First-principles data

r²SCAN run on Mg substituting for Ru at the Σ3 (112)[1-10] symmetric tilt grain boundary in CsCl-type RuAl, most stable site, one solute atom per 0.87 nm² (remark: the host has moments that may be an artifact) finished: shortest Mg–Ru interatomic distance involving the solute = 2.59 angstrom, shortest Mg–Al interatomic distance involving the solute = 2.65 angstrom, Bader charge on the Mg solute atom = 1.57 e, Voronoi polyhedral volume of the Mg solute atom = 14.8 Å3